Computed values

compound & system & method & remark & O K-edge absorption cross section at the 1st of 3 peaks [Mb] & O K-edge XAS peak cross-section (peak 2 of 3) [Mb] & σ_peak (O K-edge XAS, peak 3 of 3) [Mb] \\
\hline
amorphous In-Ga-Zn oxide (In:Ga:Zn = 1:3:2) & O atom (neighbours Ga at 1.82 Å (which has 4 O), Ga at 1.83 Å (4 O), Zn at 2.06 Å (4 O); 3.9 Å from the defect) at an O vacancy (charge 0; the missing O was bonded to 1 In, 1 Ga and 1 Zn; nearest metals Zn at 1.7 Å, In at 2.0 Å, Ga at 2.6 Å, Zn at 3.2 Å and Ga at 3.6 Å), 1 eV broadening, energy scale calibrated to ZnO's measured peak & LAK with a full core hole on r2SCAN geometries & not checked against measurements; a learned potential made the glass & 0.98 & 1.08 & 0.51 \\